DFT results

Task: estimate the ωB97M-V//PBE0-D3(BJ) result for the gas-phase reaction RuCl3 + SiH4 → RuHCl2 + SiH3Cl (remark: not checked against measurements).
Answer: reaction enthalpy ΔH_r at T = 298 K -71.3 kJ/mol, Gibbs energy change on reaction at 298 K and 1 bar -75 kJ/mol, Gibbs energy change on reaction at 500 K and 1 bar -78 kJ/mol and Gibbs energy change on reaction at 700 K and 1 bar -81 kJ/mol

Q: What does optB88-vdW//rev-vdW-DF2 give for the reaction Ti(N(CH3)2)3Cp(g) + 2 SiH4(g) → TiSi2(s) + 3 CH3NCH2(g) + 5/2 C2H4(g) + 3 H2(g) (remark: this method missed its lab check, putting depositions too far uphill)?
A: The reaction energy (electronic) is 4.20 eV, the free energy change of the reaction at 200 °C, 1 bar of each gas is 0.05 eV, the free energy change of the reaction at 300 °C, 1 bar of each gas is -0.75 eV and the free energy change of the reaction at 400 °C, 1 bar of each gas is -1.55 eV.

Task: estimate the harmonic transition-state theory on rev-vdW-DF2 result for the reaction Ru(C2H5)Cp(CO)2* + O* → Ru(CH3CH)Cp(CO)2* + OH* on Ru(0001) precovered with 7.5 O per nm² (1.59 nm² cell) (remark: this method missed its lab check on clean surfaces' barriers; an adsorbed state may be short-lived; may be too fast, as any rise to the separated fragments isn't counted).
Answer: base-10 logarithm of the per-site forward rate constant in s⁻¹ at 200 °C and unit coverages 2.4, base-10 logarithm of the per-site forward rate constant in s⁻¹ at 300 °C and unit coverages 4.2 and base-10 logarithm of the per-site forward rate constant in s⁻¹ at 400 °C and unit coverages 5.5

Task: estimate the PBEsol result for Zn/Si co-doped zinc-blende GaN (12.5% Zn and 12.5% Si, as fractions of cation sites) (stress-free, one quasi-random Ga36Zn6Si6N48 cell) (remark: not checked against measurements).
Answer: energy referenced to the wurtzite polymorph -28.2 meV per formula unit

Task: estimate the RPBE result for Cu on Ta's site next to a vacancy of Ta in Ta (Im-3m) (in the lowest form on its migration path) (remark: the same calculation in PBEsol missed its lab check).
Answer: relaxation volume -13.8 Å3

Q: What does LAK on r2SCAN geometries give for an In atom (bonded to 5 O and 1 H; to 6 O without the defect; 1.99 Å from the defect) at an O vacancy holding two H (charge +2; as one H on metal and a hydroxyl; the missing O was bonded to 3 In and 1 Zn; nearest metals In at 2.1 Å, In at 2.1 Å, In at 2.6 Å, Zn at 2.7 Å and Ga at 3.2 Å) in InGaZnO4 quenched into the amorphous state at 3 K ps⁻¹ (remark: such values missed their lab check, which had only other elements; a learned potential made the glass)?
A: The QCC C_Q for In-115 is -135 MHz.

Task: estimate the scalar-relativistic ωB97M-V result for an isolated neutral Na–Hg atom pair (lowest electronic state found, spin-unrestricted) (remark: unlike r2SCAN's).
Answer: number of excess majority-spin electrons at a distance of 0.8 Å 1

Q: What does HSE06 on r2SCAN+rVV10 geometries give for Pca2₁ Hf0.5Zr0.5O2 with 3.12% Ca on cation sites, compensated by vacancies on 1.56% of O sites (clamped to the polar phase's (001) plane at +2% biaxial strain, in its own lowest orientation, one quasi-random Zr16Hf15CaO63 cell) (remark: not checked against measurements)?
A: The offset of the highest occupied level from that of the polar Pca2_1 film, aligned at the anions is -0.02 eV and the E_CBM − E_CBM(polar Pca21 film), aligned at the anions is 0.06 eV.

Task: estimate the transition-state theory on r2SCAN+rVV10 result for the reaction [C6H5N]H* + Ru(EtCp)2 → [C6H5N]Ru(EtCp)* + EtCpH (Ru(EtCp)2 = bis(ethylcyclopentadienyl)ruthenium) at a full inhibitor layer of aniline (bound by aniline + OH* → C6H6N* + H2O; 3.6 per nm²) on wurtzite CoO(0001) with 5.7 bridging OH per nm² (a model of native cobalt oxide) (1.40 nm² cell, gas at 10 Pa) (remark: not checked against measurements; from a constrained structure, not a true saddle; with estimated vibrations).
Answer: log10 of the prefactor of the reaction from the adsorbed state in s⁻¹ at 250 °C 13.3 and log10(k/s⁻¹) from the adsorbed state at 250 °C -39.1

Q: What does PBEsol + non-self-consistent spin-orbit coupling on rescaled r2SCAN geometries give for a freestanding 3.08-nm-thick (10-10)-oriented thin film of MoP (P-6m2, hexagonal) (22 atomic layers, unlike faces with the top one P-terminated)?
A: The density of states at the Fermi level is 0.466 states/(eV atom).

Task: estimate the RPBE//rev-vdW-DF2 result for H abstraction from adsorbed cyclo[C(CH2CH3)CH2CH2CH2CH2] giving adsorbed cyclo[C(CH2CH3)CH2CH2CH2CH] and adsorbed H on Ni-terminated δ-Ni2Si(100) (b < a < c setting) (remark: not checked against measurements).
Answer: reaction energy with each species adsorbed separately -0.41 eV

Q: What does RPBE//rev-vdW-DF2 give for the dissociation of adsorbed Ni(CH2CHCH2) into adsorbed Ni(CH2CHCH) and H on the Ni/Si-terminated NiSi(111) surface (remark: this method puts whole depositions too far uphill)?
A: The reaction energy with each species adsorbed separately is -0.03 eV.